Simulation summary

At the HSE06 (relaxed in HSE06) level, F on O's site in amorphous In-Zn oxide (In:Zn = 2:1) (at an O site originally bonded to In at 2.11 Å, In at 2.14 Å, In at 2.16 Å, Zn at 2.39 Å) (remark: a learned potential made the glass; not checked against measurements; one site in one model; includes a lasting rearrangement of the glass) shows a transition level ε(+1/-1) measured down from the CBM of -1.02 eV.
According to hybrid DFT (HSE06), C on N's site next to a vacancy of Al in wurtzite AlN (space group P63mc) (charge -1, spin 1/2, about Cs symmetry, nucleus: Al with 4 N at 1.80 to 1.91 Å, 3.79 Å from the atom with the most spin, mean of 2 alike) (remark: this charge is never the stable one) has an e²qQ/h of ²⁷Al of -8.19 MHz, an electric field gradient asymmetry parameter of 0.21 and a net spin within the atom's Voronoi cell of -0.001 electrons.
At the TASK on r2SCAN geometries level, the P6₃mc phase of GaN with 1.39% of its nitrogen atoms replaced by tellurium (6.1×10²⁰ cm⁻³) (periodic array of neutral dopants, at the undoped r2SCAN lattice, no spin-orbit coupling) (remark: the same calculation in HSE06 missed its lab check) shows an optical band gap widening of the undoped host with the same number of electrons in the rigid-band model of 1.070 eV, an electron effective mass from the plasma frequency (undoped host, rigid bands, same n) of 0.363 m_e and an unscreened plasma energy of the undoped host in the rigid-band approximation at the same electron concentration of 1.52 eV.
According to PBEsol on HSE06 geometries, interstitial H (charge +1; 6.6 Å into the Si0.75Ge0.25 from the Si0.75Ge0.25/SiO2 interface at the channel's lower face; nearest its centre are H at 0.0 Å, Si at 1.6 Å and Si at 1.6 Å) in a stack of HfO₂/SiO₂ gate stack on Si₀.₇₅Ge₀.₂₅(001) biaxially strained to Si (remark: atoms' shifts narrowly missed their lab check; one small model of the interface; the alloy is an ordered stand-in) has a change in Si 2p binding energy on introducing the defect (initial-state model, 2-atom average at 1.6 Å from the defect centre) of 0.86 eV, an initial-state Si 2p binding energy shift due to the defect, for a single atom 2.9 Å from the defect centre of 0.29 eV, an initial-state Ge 2p binding energy shift due to the defect, for a single atom 3.0 Å from the defect centre of 0.31 eV, a change in Si 2p binding energy on introducing the defect (initial-state model, 2-atom average at 3.1 Å from the defect centre) of 0.29 eV, an initial-state Si 2p binding energy shift due to the defect, for a single atom 3.2 Å from the defect centre of 0.33 eV and an initial-state Si 2p binding energy shift due to the defect, for a single atom 3.3 Å from the defect centre of 0.30 eV.
According to LAK on r2SCAN geometries, an O atom (bonded to 1 Ga and 3 Zn; to 1 Ga and 4 Zn without the defect; 2.71 Å from the defect) at interstitial H (charge -1; as H on metal; nearest metals Zn at 1.6 Å, Zn at 1.7 Å, Ga at 2.3 Å, Zn at 2.9 Å and Zn at 3.0 Å) in a-InGaZnO (In:Ga:Zn = 1:3:6) (remark: such values missed their lab check; a learned potential made the glass; usually not the lowest form at this charge) has a C_Q (e²qQ/h) of ¹⁷O of -3.24 MHz.
According to hybrid DFT (HSE06), oxygen vacancy with incorporated fluorine near the interface between amorphous HfO₂ and the amorphous InGa₃Zn₂O₈ beneath it (2.5 Å into the amorphous InGa3Zn2O8 from interface 1) (remark: one site in one model) has a total spin moment in charge state +1 of 0.00 μ_B, a shortest bond length of the F atom, to Ga, charge state +1 of 1.858 Å and a net atomic charge on the F atom from IAO population analysis, charge state +1 of -0.48 e.
At the RPBE + a Boltzmann size-effect model level, OsAl (space group Pm-3m) (averaged over orientations, single crystal with fully diffuse surfaces) (remark: not checked against measurements; its bulk resistivity comes from a calculation that missed its lab check) shows a thin-film resistivity at 295 K and 5 nm thickness of 12.7 μΩ-cm, a thin-film resistivity at 295 K and 10 nm thickness of 9.84 μΩ-cm, a thin-film resistivity at 295 K and 20 nm thickness of 8.33 μΩ-cm and a thin-film resistivity at 295 K and 50 nm thickness of 7.48 μΩ-cm.
At the PBE0-D3(BJ)//ωB97X-D3(BJ) level, the dissociative (e,2e) reaction of gas-phase TeO₂F leading to neutral TeO₂ and the F⁺ ion (remark: not checked against measurements) shows a reaction threshold energy from thermochemistry at 0 K of 19.99 eV.
According to LAK on r2SCAN geometries, an In atom (bonded to 5 O; 3.91 Å from the defect) at an O vacancy (charge 0; the missing O was bonded to 1 In, 1 Ga and 1 Zn; nearest metals Ga at 1.4 Å, Zn at 1.5 Å, In at 2.8 Å, Ga at 3.3 Å and Zn at 3.5 Å) in amorphous In-Ga-Zn oxide (In:Ga:Zn = 1:1:4) (remark: such values missed their lab check, which had only other elements; a learned potential made the glass; the sign means little, as η is near 1) has a ¹¹⁵In quadrupolar coupling constant C_Q of 139 MHz.
According to optB88-vdW//rev-vdW-DF2, the reaction Rh(CH2CHCH2)2* → Rh(CH2CHCH2)* + CH2CHCH2* on Al/Rh-terminated RhAl(110) (remark: this method puts whole depositions too far uphill) has a reaction energy for separately adsorbed reactants and products of -0.01 eV.
At the ωB97M-V with measured sublimation enthalpies and rev-vdW-DF2's formation energy of the solid level, the reaction Ru(EtCp)2(g) + SiH4(g) → RuSi(s) + 2 cyclo[C(CHCH3)CHCHCHCH](g) + 3 H2(g) (remark: this method missed its lab check) shows a ΔH_298K for the reaction of 1.18 eV.
At the ωB97X-D3(BJ) level, gaseous V(NMe2)3 (name: tris(dimethylamido)vanadium) shows a V partial atomic charge (Hirshfeld) of 0.41 e, a Hirshfeld charge on each NMe2 ligand of -0.12 e, a Hirshfeld spin population on the V atom of 1.97 and a Hirshfeld spin population on each NMe2 ligand of -0.01.
At the r2SCAN+rVV10 on rev-vdW-DF2 geometries level, one Zr atom on free-standing pristine monolayer 1H-NbS2 (remark: this method missed its lab check; noisy, as this method makes the sheet falsely magnetic) shows a −ΔE_ads at the most stable site, relative to the free atom of 7.28 eV and an energy at the top of the pass-through barrier, relative to the atom far from the sheet of -3.64 eV.
According to HSE06 on r2SCAN geometries, an O atom (bonded to 4 Ga; 3.25 Å from the defect) at an O vacancy (charge 0; the missing O was bonded to 3 Ga; nearest metals Ga at 1.7 Å, Ga at 1.9 Å, Ga at 3.1 Å, Ga at 3.2 Å and Ga at 3.7 Å) in Ga₂O₃ with an amorphous structure (remark: such values missed their lab check; a learned potential made the glass; includes a lasting rearrangement of the glass) has a C_Q (e²qQ/h) of ¹⁷O of -2.82 MHz.
According to DFT (r2SCAN), a Zn atom (bonded to 4 O; 3.68 Å from the defect) at an O vacancy holding two H (charge +2; as one H on metal and a hydroxyl; the missing O was bonded to 4 In; nearest metals In at 2.0 Å, In at 2.3 Å, In at 2.4 Å, In at 2.7 Å and In at 3.6 Å) in a-InGaZnO (In:Ga:Zn = 2:1:1) (remark: not checked against measurements; a learned potential made the glass; without the cell's charged background, about 0.2 eV higher per unit of positive charge; with the core hole its sign may differ) has an initial-state contribution to the Zn 1s binding energy shift from the average over Zn atoms in the defect-free film of 0.30 eV and a change in the atom's initial-state Zn 1s binding energy on introducing the defect of 0.22 eV.
At the transition-state theory on ωB97M-V//r2SCAN+rVV10 level, the reaction [C6H4N3]* + HfCl4 → Cl* + [C6H4N3]HfCl3 at a full inhibitor layer of benzotriazole (bound by benzotriazole + NH2* → C6H4N3* + NH3; 3.4 per nm²), less one molecule per cell, on NH₂/NH-terminated amorphous Si₃N₄ (4.3 NH₂/nm², 4.3 NH/nm²) (1.16 nm² cell, gas at 10 Pa) (remark: not checked against measurements; an unconfirmed saddle; its edge-sharing tetrahedra may be unusually reactive; one patch of a glass that a learned potential made; the slab has a lower form; with estimated vibrations) shows an Arrhenius activation energy of the reaction from the adsorbed state at 250 °C of 0.77 eV, a log10 of the forward rate constant from the adsorbed state (s⁻¹) at 250 °C of 5.7, a log10 of the back-reaction rate constant in s⁻¹ at 250 °C of 10.4 and a log10 of the reaction probability per impingement at T = 250 °C of -1.0.
According to DFT (LDA), wurtzite GaN with Zn on 25% of the cation sites and Si on 25% of the cation sites (stress-free, one quasi-random Ga24Zn12Si12N48 cell) (remark: the same calculation in r2SCAN+rVV10 missed its lab check) has an ε∞ (E ⊥ c) of 5.57 and a high-frequency dielectric constant parallel to the c axis of 5.75.
At the scalar-relativistic r2SCAN level, an isolated neutral Cd–Ba atom pair (lowest electronic state found, the interaction energy over the bare nuclei's repulsion) (remark: not checked against measurements) shows a screening function at r = 0.35 Å of 0.0872, a screening function at r = 0.4 Å of 0.0697, a screening function at r = 0.45 Å of 0.0565, a screening function at r = 0.5 Å of 0.0463, a screening function at r = 0.6 Å of 0.0310 and a screening function at r = 0.7 Å of 0.0213.
According to optB88-vdW//rev-vdW-DF2, adsorbed AlI on Mo(110) (remark: the same calculation in rev-vdW-DF2 missed its lab check on binding energies) has a Gibbs adsorption energy within the harmonic approximation at 200 °C and 10 Pa of -1.86 eV, a Gibbs adsorption energy within the harmonic approximation at 300 °C and 10 Pa of -1.61 eV and a Gibbs adsorption energy within the harmonic approximation at 400 °C and 10 Pa of -1.37 eV.
At the PBEsol + Landauer transport level, the [12̄10] symmetric tilt grain boundary with boundary plane (101̄4) in hcp Re (remark: the same calculation in r2SCAN missed its lab check) shows a resistance–area product (RA) of 0.774 fΩ m², an electron reflection coefficient R (mean) of 52.9 % and a Landauer conductance divided by cross-sectional area of 0.6836 ×10¹⁵ S/m².
According to LDA on r2SCAN geometries, the four-layer hexagonal inclusion on (111) in Au (space group Fm3̄m) (both faces together) (remark: not checked against measurements) has a planar fault energy of 72.8 mJ/m².
According to PBEsol + Kubo-Greenwood, a random distribution of Si on the Ta sublattice of TaN (space group Fm3̄m) (12.0 per 100 lattice sites, or 24% of the Ta sites, atoms at rest, averaged over directions) (remark: not checked against measurements; the perfect host distorts too; part may come from the host's own distortion; many defects may have changed form on relaxing) has a residual (zero-temperature) resistivity of 210 μΩ-cm and a ρ_res/c (c = defect concentration) of 17 μΩ cm per % of sites.
According to DFT (r2SCAN), K on Si's site in Si2ON2 (space group Cmc21) (remark: the spin is unsure) has a number of unpaired electrons per defect of charge +2 of 1, a number of unpaired electrons per defect of charge +1 of 0.0, a number of unpaired electrons per defect of charge -1 of 2, a number of unpaired electrons per defect of charge -2 of 1, a number of unpaired electrons per defect of charge -3 of 0.0 and a local magnetic moment on the K atom in charge state +2, within its PAW sphere of 0.00 μ_B.
According to DFT (PBEsol), Ag on Si's site in NiSi (space group Pnma) (remark: not checked against measurements) has a defect formation energy relative to the lowest-energy Ag site at the Ni-rich limit where a native defect becomes spontaneous of 0.00 eV, a defect formation energy relative to the lowest-energy Ag site at the Si-rich limit where a native defect becomes spontaneous of 2.20 eV and an E_f − E_f,min for Ag sites at mid-range chemical potentials of 0.14 eV.
At the DFT (r2SCAN) level, Ce incorporated on the Mg sublattice in B1 MgO shows a QTAIM charge of the Ce atom with the defect in the +2 charge state of 2.24 e and a QTAIM charge of the Ce atom with the defect in the +1 charge state of 1.91 e.
At the one-shot HSE06 on r2SCAN+rVV10 orbitals and geometries level, a free-standing (001) slab of polar orthorhombic (Pca21) Hf₀.₅Zr₀.₅O₂ with 12 cation layers (polar axis c, Hf and Zr in alternate planes, with 2 H2O taken up on each face and 1 × (H⁺ taken off on the positive face and H⁺ added on the negative face) per 26 Å² cell) (remark: not checked against measurements; sensitive to the arrangement of H; the k-mesh can miss a band edge) shows an electron affinity from the bulk CBM at the positive polar surface of 1.17 eV and an E_vac − E_CBM(bulk) at the negative polar face of 0.16 eV.
According to DFT (r2SCAN), an O atom (bonded to 2 In and 2 Ga; 2.66 Å from the defect) at an O vacancy holding two H (charge 0; as two H on metals; the missing O was bonded to 3 In and 1 Zn; nearest metals In at 2.1 Å, In at 2.3 Å, Zn at 2.3 Å, In at 2.4 Å and Zn at 2.9 Å) in InGaZnO₄ with an amorphous structure (remark: such values missed their lab check; a learned potential made the glass; includes a lasting rearrangement of the glass) has a C_Q (e²qQ/h) of ¹⁷O of 1.77 MHz and a quadrupolar asymmetry parameter ηQ of 0.50.
At the transition-state theory on ωB97M-V//r2SCAN+rVV10 level, methylsilane adsorbed on Si(110), with one H on each top Si atom (1.25 nm² cell, gas at 10 Pa) (remark: not checked against measurements) shows a log10 of the equilibrium fractional coverage of the molecular (non-dissociated) precursor state at 250 °C, ignoring its reactions of -8.5.
According to ωB97M-V//r2SCAN+rVV10, an inhibitor layer of pivalic acid (bound by tBuCOOH + OH* → C5H9O2* + H2O) on amorphous HfO₂ surface bearing 6.7 OH groups per nm² (1.19 nm² cell) (remark: r2SCAN+rVV10 missed its lab check on layers' densities and losses; one patch of a glass that a learned potential made) has a reaction energy per newly adsorbed molecule as the surface density rises from 0 to 0.8 molecules/nm² of -0.74 eV, a reaction energy per newly adsorbed molecule as the surface density rises from 0.8 to 1.7 molecules/nm² of -0.95 eV, a reaction energy per newly adsorbed molecule as the surface density rises from 1.7 to 2.5 molecules/nm² of -0.96 eV, a reaction energy per newly adsorbed molecule as the surface density rises from 2.5 to 3.3 molecules/nm² of -0.80 eV and a reaction energy per newly adsorbed molecule as the surface density rises from 3.3 to 4.2 molecules/nm² of 0.39 eV.
According to ωB97M-V//PBE0-D3(BJ), the gas-phase reaction BEt2 → BEt + Et (remark: not checked against measurements) has a bond dissociation enthalpy at 298 K of 296.4 kJ mol⁻¹, a reaction free energy at 298 K and 1 bar of 244 kJ mol⁻¹, a reaction free energy at 500 K and 1 bar of 207 kJ mol⁻¹ and a reaction free energy at 700 K and 1 bar of 171 kJ mol⁻¹.
At the transition-state theory on optB88-vdW//r2SCAN+rVV10 level, the reaction HfCl4 → HfCl3* + Cl* at a full inhibitor layer of (dimethylamino)dimethyl(octyl)silane (bound by SiMe2(nOct)(NMe2) → SiC11H26N* + CH3*; 1.3 per nm²), less one molecule per cell, on pristine W(110) (1.48 nm² cell, gas at 10 Pa) (remark: not checked against measurements; with estimated vibrations) shows a log10 of the forward rate constant from the adsorbed state (s⁻¹) at 250 °C of 12.9.
At the r2SCAN+rVV10//rev-vdW-DF2 level, CoSi(201) (space group P2₁3) (outer planes as cut: Co/Si/Si/Si at depths of 0.0/0.2/0.4/0.8 Å) (remark: not checked against measurements) shows a work function φ of 4.59 eV. In the lab, CoSi (P213) shows a work function of 4.87 eV (polycrystal).